First-principles data

Calculations on celestite (strontium sulfate) (carriers: electrons) with HSE yield a min[E<sub>CB2</sub>(k) − E<sub>CB1</sub>(k)] for k near the CBM (HSE06, up to 5 eV) of 0.98 eV. With HSE, we obtain for trigonal Mg<sub>2</sub>Be<sub>4</sub>GaAl<sub>3</sub>N<sub>8</sub> (P-3m1, trigonal) a min[E<sub>CB2</sub>(k) − E<sub>CB1</sub>(k)] for k near the CBM (HSE06, up to 5 eV) of 0.37 eV. Calculations on trigonal barium magnesium oxide BaMgO<sub>2</sub> (P3<sub>1</sub>21, trigonal) with HSE yield a min[E<sub>CB2</sub>(k) − E<sub>CB1</sub>(k)] for k near the CBM (HSE06, up to 5 eV) of 0.99 eV. With HSE, we obtain for Ruddlesden–Popper SrNd<sub>2</sub>Al<sub>2</sub>O<sub>7</sub> (remark: without spin-orbit coupling) a min[E<sub>CB2</sub>(k) − E<sub>CB1</sub>(k)] for k near the CBM (HSE06, up to 5 eV) of 1.59 eV. Calculations on rhombohedral lead metastannate (R-3, rhombohedral) with HSE yield a min[E<sub>CB2</sub>(k) − E<sub>CB1</sub>(k)] for k near the CBM (HSE06, up to 5 eV) of 0.41 eV. With HSE, we obtain for trigonal cadmium zinc oxide CdZn<sub>3</sub>O<sub>4</sub> (P3m1, trigonal) a min[E<sub>CB2</sub>(k) − E<sub>CB1</sub>(k)] for k near the CBM (HSE06, up to 5 eV) of 2.32 eV. With HSE, we obtain for hexagonal scandium gallium oxide Sc<sub>2</sub>Ga<sub>4</sub>O<sub>9</sub> (P6<sub>3</sub>/mcm, hexagonal) a min[E<sub>CB2</sub>(k) − E<sub>CB1</sub>(k)] for k near the CBM (HSE06, up to 5 eV) of 1.14 eV. Calculations on orthorhombic PoO(TeO<sub>3</sub>) (Ima2, orthorhombic) with HSE yield a min[E<sub>CB2</sub>(k) − E<sub>CB1</sub>(k)] for k near the CBM (HSE06, up to 5 eV) of 0.17 eV. Calculations on BaMg3Ga2Ge2O10Cl2 (P-1) with HSE yield a min[E<sub>CB2</sub>(k) − E<sub>CB1</sub>(k)] for k near the CBM (HSE06, up to 5 eV) of 0.29 eV. With HSE, we obtain for SrNb6O16 (Amm2) a min[E<sub>CB2</sub>(k) − E<sub>CB1</sub>(k)] for k near the CBM (HSE06, up to 5 eV) of 0.08 eV. Calculations on monoclinic Ga<sub>2</sub>Ge<sub>2</sub>O<sub>7</sub> (C2/c, monoclinic) (carriers: electrons) with HSE yield a min[E<sub>CB2</sub>(k) − E<sub>CB1</sub>(k)] for k near the CBM (HSE06, up to 5 eV) of 2.37 eV. Calculations on monoclinic Ga<sub>2</sub>TaSbO<sub>8</sub> (Pc, monoclinic) (carriers: electrons) with HSE yield a min[E<sub>CB2</sub>(k) − E<sub>CB1</sub>(k)] for k near the CBM (HSE06, up to 5 eV) of 0.45 eV. Calculations on monoclinic barium pyroarsenate (C2/c, monoclinic) (carriers: electrons) with HSE yield a min[E<sub>CB2</sub>(k) − E<sub>CB1</sub>(k)] for k near the CBM (HSE06, up to 5 eV) of 1.15 eV. Calculations on orthorhombic magnesium silicon nitride (Pna2<sub>1</sub>, orthorhombic) with HSE yield a min[E<sub>CB2</sub>(k) − E<sub>CB1</sub>(k)] for k near the CBM (HSE06, up to 5 eV) of 1.07 eV. With HSE, we obtain for Bi4Ga2O9 (P21/c) (carriers: electrons) a min[E<sub>CB2</sub>(k) − E<sub>CB1</sub>(k)] for k near the CBM (HSE06, up to 5 eV) of 0.10 eV. With HSE, we obtain for monoclinic Al<sub>4</sub>Ge<sub>3</sub>O<sub>12</sub> (C2/c, monoclinic) a min[E<sub>CB2</sub>(k) − E<sub>CB1</sub>(k)] for k near the CBM (HSE06, up to 5 eV) of 1.44 eV. Calculations on monoclinic SrSi<sub>4</sub>O<sub>9</sub> (P2<sub>1</sub>, monoclinic) (carriers: electrons) with HSE yield a min[E<sub>CB2</sub>(k) − E<sub>CB1</sub>(k)] for k near the CBM (HSE06, up to 5 eV) of 1.40 eV. Calculations on tetragonal BeSi<sub>4</sub>O<sub>9</sub> (P4<sub>2</sub>, tetragonal) with HSE yield a min[E<sub>CB2</sub>(k) − E<sub>CB1</sub>(k)] for k near the CBM (HSE06, up to 5 eV) of 1.88 eV. With HSE, we obtain for triclinic Po<sub>4</sub>O<sub>4</sub>(SeO<sub>3</sub>)(TeO<sub>3</sub>)<sub>3</sub> (P1, triclinic) (carriers: electrons) a min[E<sub>CB2</sub>(k) − E<sub>CB1</sub>(k)] for k near the CBM (HSE06, up to 5 eV) of 0.43 eV. With HSE, we obtain for orthorhombic strontium zinc oxide (Pnma, orthorhombic) a min[E<sub>CB2</sub>(k) − E<sub>CB1</sub>(k)] for k near the CBM (HSE06, up to 5 eV) of 1.37 eV. Calculations on tetragonal barium tin oxide Ba<sub>4</sub>Sn<sub>3</sub>O<sub>10</sub> (I4/mmm, tetragonal) with HSE yield a min[E<sub>CB2</sub>(k) − E<sub>CB1</sub>(k)] for k near the CBM (HSE06, up to 5 eV) of 1.36 eV. With HSE, we obtain for orthorhombic cadmium orthoborate (Pnnm, orthorhombic) (carriers: electrons) a min[E<sub>CB2</sub>(k) − E<sub>CB1</sub>(k)] for k near the CBM (HSE06, up to 5 eV) of 1.88 eV. With HSE, we obtain for SrAl4O7 (P63/m) a min[E<sub>CB2</sub>(k) − E<sub>CB1</sub>(k)] for k near the CBM (HSE06, up to 5 eV) of 0.58 eV. Calculations on orthorhombic rubidium indium oxide RbInO<sub>2</sub> (Pbca, orthorhombic) (carriers: electrons) with HSE yield a min[E<sub>CB2</sub>(k) − E<sub>CB1</sub>(k)] for k near the CBM (HSE06, up to 5 eV) of 0.59 eV. With HSE, we obtain for thortveitite-type yttrium pyrosilicate a min[E<sub>CB2</sub>(k) − E<sub>CB1</sub>(k)] for k near the CBM (HSE06, up to 5 eV) of 0.97 eV.